When GaBNAs [No. 156] (at the lattice parameters of GaBNP) is calculated with GGA-PBEsol, the mean distance to the closest neighbouring atom is 1.761 angstrom and the mean bond length between the As site and its 3 nearest neighbours is 2.003 angstrom.
When Zr2TaCo3 [No. 8] (at the lattice parameters of Ti2TaCo3) is calculated with GGA-PBEsol, the mean distance to the closest neighbouring atom is 2.417 angstrom and the average distance from the Zr site to the atoms in its nearest-neighbour shell is 2.667 angstrom.
When a sheet of WSe2 (-0.5% biaxial strain in its plane) is calculated with r²SCAN, the mean distance to the closest neighbouring atom is 2.531 angstrom, the height difference Δz between the highest and lowest atoms is 3.334 angstrom, the shortest Se–X distance (X in the first shell) is 2.531 angstrom and the distance from selenium to the furthest atom in its first coordination sphere is 2.531 angstrom.
We ran GGA-PBE on a sheet of PtSSe (+2% biaxial strain in its plane) and found that its mean distance to the closest neighbouring atom is 2.455 angstrom, its height difference Δz between the highest and lowest atoms is 2.550 angstrom, its shortest Pt–X distance (X in the first shell) is 2.421 angstrom and its distance from platinum to the furthest atom in its first coordination sphere is 2.538 angstrom.